| formula | system | method | remark | molybdenum 3d5/2 electron binding energy below the Fermi level after calibration against a single experimental peak [eV] | Mo 3d5/2 binding energy shift relative to the substrate peak [eV] |
|---|---|---|---|---|---|
| bare Mo(110) surface | surface Mo atom (bonded to 10 Mo, and to O and Si of the adsorbate; 0.2 Å above the adsorbate-free surface's top heavy atom) beside reacted Si(nPr)(OMe)3 (split into C5H13O2Si (on Mo) and CH3O (on Mo)), coverage 0.65 per nm² | PBEsol ΔSCF on r2SCAN+rVV10 geometries | its lab check passed, but had no case like this; other products may be lower | 227.83 | -0.06 |